Calculated properties

Formula  Symmetry  System  Functional  Result  measured
Ti5Si  R32  -  r2SCAN+DMFT at 600 K with a fixed double counting, paramagnetic  paramagnet's gap by DMFT 0.0 eV; mass enhancement by DMFT 1.17; electronic heat capacity coefficient γ by DMFT, per formula unit 11.6 mJ/(mol K²); largest instantaneous local moment along one axis by DMFT 1.64 μB; paramagnet's largest lasting local moment along one axis by DMFT 0.13 μB  -
tetragonal MgNi<sub>3</sub>Pd<sub>4</sub>  P4/mmm, no. 123  double counting: fixed, bands: pbesol, kelvin: 600  PBEsol+DMFT at 600 K with a fixed double counting, paramagnetic  paramagnet's gap by DMFT 0.0 eV; mass enhancement by DMFT 2.09; electronic heat capacity coefficient γ by DMFT, per formula unit 73.8 mJ/(mol K²); paramagnet's largest lasting local moment along one axis by DMFT 0.46 μB; largest instantaneous local moment along one axis by DMFT 1.07 μB  -
KSr2RuNb2O9  P2/m  double counting: following, bands: pbesol, kelvin: 600  PBEsol+DMFT at 600 K, paramagnetic  paramagnet's gap by DMFT 0.0 eV; paramagnet's largest lasting local moment along one axis by DMFT 0.48 μB; largest instantaneous local moment along one axis by DMFT 1.38 μB  -
CuV2S4  Fd-3m  double counting: fixed, bands: r2scan, kelvin: 600  r2SCAN+DMFT at 600 K with a fixed double counting, paramagnetic  paramagnet's gap by DMFT 0.0 eV; paramagnet's largest lasting local moment along one axis by DMFT 0.85 μB; largest instantaneous local moment along one axis by DMFT 1.97 μB  CuV2S4 (spinel, Fd-3m): band gap = 0 eV (a metal, no gap)
tetragonal YScV<sub>2</sub>Ge<sub>2</sub>  I4mm, no. 107  double counting: fixed, bands: r2scan, kelvin: 600  r2SCAN+DMFT at 600 K with a fixed double counting, paramagnetic  paramagnet's gap by DMFT 0.0 eV; mass enhancement by DMFT 1.40; electronic heat capacity coefficient γ by DMFT, per formula unit 23.3 mJ/(mol K²); paramagnet's largest lasting local moment along one axis by DMFT 0.70 μB; largest instantaneous local moment along one axis by DMFT 2.00 μB  -
rhombohedral LiMgSc<sub>5</sub>V<sub>2</sub>N<sub>8</sub>  R3m, no. 160  -  r2SCAN+DMFT at 600 K with a fixed double counting, paramagnetic  paramagnet's gap by DMFT 0.0 eV; largest instantaneous local moment along one axis by DMFT 2.15 μB; paramagnet's largest lasting local moment along one axis by DMFT 1.42 μB  -
TaMn7Ni8As8  F-43m  double counting: fixed, kelvin: 600  r2SCAN+DMFT at 600 K with a fixed double counting, paramagnetic  paramagnet's gap by DMFT 0.0 eV; paramagnet's largest lasting local moment along one axis by DMFT 3.84 μB; largest instantaneous local moment along one axis by DMFT 3.95 μB  -
trigonal TiFeZn  P3m1, no. 156  double counting: fixed, bands: r2scan, kelvin: 600  r2SCAN+DMFT at 600 K with a fixed double counting, paramagnetic  paramagnet's gap by DMFT 0.0 eV; paramagnet's largest lasting local moment along one axis by DMFT 0.73 μB; largest instantaneous local moment along one axis by DMFT 1.93 μB  -